{"formula": "monoclinic HfO2", "case": "Sn_Hf-N_i, 0 charge state, S = 1/2, symmetry close to C1", "xc": "DD-PBE0 on HSE06 geometries", "net spin on all the Hf atoms [electrons]": 0.03, "net spin on all the N atoms [electrons]": 0.54, "net spin on all the O atoms [electrons]": 0.44, "net spin on all the Sn atoms [electrons]": 0.00}
{"formula": "amorphous InZnO_x (In/Zn = 1/3)", "case": "In atom (bonded to 5 O; to 6 O without the defect; 3.78 Å from the defect) at interstitial H (charge +1; as a hydroxyl; nearest metals Zn at 2.4 Å, Zn at 2.5 Å, In at 2.6 Å, In at 2.9 Å and Zn at 2.9 Å)", "xc": "LAK on r2SCAN geometries", "remark": "such values missed their lab check, which had only other elements; a learned potential made the glass; includes a lasting rearrangement of the glass", "quadrupole coupling C_Q of ¹¹⁵In [MHz]": 271}
{"formula": "an Al dangling bond (backed by three N) with added OH near the interface of Si3N4 on the polar faces of Al0.25Ga0.75N", "case": "0.7 Å into the Al0.25Ga0.75N from interface 1, the metal face, (0001), of Al0.25Ga0.75N against Si3N4", "xc": "HISS", "remark": "one site in one model; the site was built around H, so may be tight; a lower structure may be missing; its depth differs with its charge; not checked against measurements", "passivation reaction energy (negative if exothermic) exchanging atoms with O2 molecules and H2 molecules (Fermi level at mid-gap of Al0.25Ga0.75N) [eV]": -3.97, "passivation reaction energy (negative if exothermic) from H2O, releasing 1/2 H2 (Fermi level at mid-gap of Al0.25Ga0.75N) [eV]": -1.21}
{"formula": "Si-Ge oxidation reaction of Si(GeH3)(OH)F-GeH3 (a molecular model of SiGe) with aqueous peroxyacetic acid", "case": "1 M etchant, +3 explicit H2O, multi-step oxidation", "xc": "PBE0-D3(BJ)/SMD//B3LYP-D4", "remark": "this method missed its lab check; ωB97M-V's barriers for Ge and SiGe are far above those from measured etch rates", "Gibbs energy barrier at 25 °C (largest rise from the reactants or any minimum reached first) [kJ/mol]": 54.5, "log10 of the Eyring rate per bond in s⁻¹ (25 °C, 1 mol/L of etchant)": 3.2}